First-principles data

* InGaF6 in R-3, (11-20) surface, 12.9 Å film: GAM calculated E_gap 3.4 eV
* MgCoO3 in R-3, (10-11) surface, 8.1 Å film: r2SCAN E_surf 1.7 J/m2
* eulytine (bismuth orthosilicate), Co(Bi) center, 1/8 substitution: r²SCAN+rVV10 total magnetic moment per cell 4 μB, largest on-site spin moment 2.922 μB
* RhCoZnAl in F-43m, (110) surface, 8.2 Å film: HSE06 vacuum work function 4.7 eV